Computed values

crystal & case & theory & remark & infrared intensity (per cell, field normal to the surface) [km/mol] \\
\hline
α-cristobalite SiO$_2$(101) surface with 4.9 single silanol groups per nm² & band of the Si-O stretch of OH bonded to Si (mixed with the motion of the slab's own bonds; bend of OH bonded to Si; 2 modes per cell) at the reacting site before the step O-SiMe3* + InMe3 → O-InMe2* + SiMe4 (earlier: SiMe3(NMe2) binds at O-H and loses NMe2 as HNMe2), 1.6 nm² surface cell & r2SCAN+rVV10 & not checked against measurements & 7.7 \\